Computed values

formula, case, functional, remark, harmonic normal-mode frequency [cm^-1]
α-cristobalite SiO₂(101) slab bearing 4.9 single silanols (≡Si-OH) per square nanometer of surface, "loss peak (mostly the O-H stretch of weakly hydrogen-bonded OH bonded to Si; the higher in wavenumber of 2 such) in the infrared difference spectrum (after less before, reacting groups only, field normal to the surface, 20 cm-1 line width) of the step O-H* + SiMe3(NC4H8) → O-SiMe2(NC4H8)* + CH4, 1.6 nm² surface cell", r2SCAN+rVV10, such values missed their lab check in r2SCAN+rVV10; the product may have lower forms, 3773